compound & symmetry & system & functional & result \\
\hline
ScAlO₃ (scandium orthoaluminate) & R3̄ & (112̄0) facet, 7.6 Å film & DFT (PBE) & valence band maximum below the vacuum level 6.3 eV \\
Al₃AsSb₂ & Imm2 & - & PET-OMat-S (machine-learned potential) & shear modulus (VRH average) 31.27 GPa; polycrystalline Young's modulus (Hill) 78.53 GPa \\